DFT results

We ran RPBE//r2SCAN+rVV10 on (benzene)(1,3-cyclohexadiene)ruthenium adsorbed on bare Ru(0001) (1.01 nm² cell) (remark: not checked against measurements; crowded by its periodic images; the adsorbed molecule has a nearly broken bond) and found that its molecular adsorption energy (negative if bound) is -0.20 eV. We ran r2SCAN+rVV10 on one Al adatom on free-standing monolayer 1H-MoS2 with a 21.8° pentagon/heptagon tilt grain boundary (S-S bonded) (where the atom settles on the sheet) and found that its atoms-in-molecules (AIM) charge on Al is 1.02 e and its r_min(Al–S) is 2.55 Å. We ran r2SCAN ΔSCF on r2SCAN+rVV10 geometries on an N atom (in C6H18HfN3; bonded to 2 C and Hf, and to Ti of the surface; one of 2 alike) of the adsorbed product of the step Hf(NMe2)4 → Hf(NMe2)3* + NMe2* on bare TiN(100) surface (adsorbed at a surface density of 0.86 × 10¹⁴ per cm²) (remark: its lab check passed, but had no case like this; the program warned about the relaxation's electronic state; the product may have lower forms) and found that its initial-state contribution to the N 1s core-level shift relative to the substrate peak is 0.94 eV. We ran scalar-relativistic ωB97M-V on the Ga–Mo pair (neutral atoms, isolated) (lowest electronic state found, relative to the separated-atom limit) (remark: not checked against measurements) and found that its interaction potential at an internuclear distance of 2.2 Å is -0.215 eV and its interaction potential at an internuclear distance of 2.4 Å is -0.847 eV. We ran r2SCAN-D4//ωB97X-D3(BJ) on the gas-phase reaction RuO4 + Si(OH)2(OSiH3)2 → RuO3(OSi(OH)(OSiH3)2)(OH) (second reactant: a molecular model of a geminal silanol; surface modeled: silica) (remark: not checked against measurements) and found that its ΔH‡(298 K) relative to separated reactants on the singlet surface is 96.7 kJ/mol. We ran PBE0-D3(BJ)//ωB97X-D3(BJ) on the gas-phase protolysis CoCp2 + HCOOH → Co(HCOO)Cp + CpH (remark: the same calculation in ωB97M-V missed its lab check on transition metals' reaction enthalpies) and found that its reaction enthalpy ΔHr (298 K) is 15.2 kJ/mol. When a free-standing (110) film of 14 cation layers cut from zinc blende (F-43m) ZnO (orientation given in the axes of a 4.5 × 4.5 × 4.5 Å cell, both faces clean) is calculated with LDA on r2SCAN+rVV10 geometries (remark: not checked against measurements), the surface formation energy (mean of both faces) is 1.2 J/m^2, the total energy with respect to the bulk wurtzite structure (space group P63mc) is 169.2 meV per cation, the energy of the crystal that it was cut from relative to the bulk wurtzite (P63mc) phase is 13.2 meV per cation and the abs(E_vac(top face) − E_vac(bottom face)) is 0.00 eV. When an isolated pair of neutral B and Pb atoms (lowest electronic state found, relative to the separate atoms) is calculated with scalar-relativistic LDA (remark: not checked against measurements; lacks spin-orbit coupling, which matters here), the interaction potential at an internuclear distance of 1.4 Å is 7.332 eV, the interaction potential at an internuclear distance of 1.5 Å is 3.476 eV, the interaction potential at an internuclear distance of 1.6 Å is 0.926 eV, the interaction potential at an internuclear distance of 1.8 Å is -1.723 eV and the interaction potential at an internuclear distance of 2 Å is -3.020 eV.